* Sr5W3O14 (Cc), (001) facet, Sr-terminated, with Sr and O beneath: DFT (r2SCAN) occupied surface-state energy relative to the VBM 0.31 eV, isotropic surface stress f (tensile positive) -1.4 N/m